DFT results

crystal	symmetry	method	result
monoclinic Cr2P3Ti	Pm, monoclinic	r²SCAN	average net Bader charge per Ti atom 1.52 e; average net Bader charge per Cr atom 1.06 e; average net Bader charge per P atom -1.21 e
orthorhombic Ba3Mg4Pd4	Immm, orthorhombic	r²SCAN	imaginary dielectric function ε_2 (interband only) at 3 eV 9.8; imaginary dielectric function ε_2 (interband only) at 5 eV 2.7